r2SCAN run on O vacancy holding one H in amorphous In-Si oxide (In:Si = 14:1), charge: -1, H–In bonds: 1.88 Å and 1.97 Å, nearest O to H: 2.54 Å (remark: a learned potential made the glass; this method's wavenumbers just missed their lab check) finished: wavenumber of the stiffest harmonic H mode = 1294 1/cm, Bader net charge on hydrogen = -0.45 e
r2SCAN run on V_OH defect (one H inside an O vacancy) in a-In-Ga-Zn-O with In:Ga:Zn = 3:1:1, charge: -1, H–Zn bonds: 1.60 Å and 1.68 Å, nearest O to H: 2.60 Å (remark: a learned potential made the glass; this method's wavenumbers just missed their lab check) finished: wavenumber of the stiffest harmonic H mode = 1904 1/cm, Bader net charge on hydrogen = -0.45 e